compound & space group & theory & result \\
\hline
Ba$_{2}$AsTe$_{4}$ & #11 & r²SCAN+rVV10 & N(E$_{F}$) with SOC 0.17 per eV per atom \\
ZrFe$_{4}$Pt & #216 & r²SCAN & N(E$_{F}$) with SOC 0.92 per eV per atom; cohesive energy including spin-orbit coupling 5.14 eV/atom \\